formula	space group	theory	density ρ [g/cm3]	E_compound − E_competing phases [meV per atom]
Ra2MnPoO6	Fm-3m	r2SCAN+U	9.17	59